DFT results

r2SCAN molecular dynamics gives the recoil ejection of SiH3 from the surface of Si(100)-(2×1), with one H on each dimer atom, then modified (added HCl: 5.1 per nm²) (kick along the outward normal to the group SiH3 as a whole, which has 1 Si-Si bond to the surface and whose Si lies 2.39 Å below the highest atom, 1.18 nm² cell at 0 K, one trajectory after a recoil of 4.047 eV) a SiH3 height at 10.43 fs relative to its initial position of 0.50 Å, a SiH3 height at 23.01 fs relative to its initial position of 1.02 Å, a SiH3 height at 38.41 fs relative to its initial position of 1.51 Å, a SiH3 height at 62.61 fs relative to its initial position of 2.04 Å, a SiH3 height at 97.7 fs relative to its initial position of 2.51 Å and a SiH3 height at 147.89 fs relative to its initial position of 3.01 Å.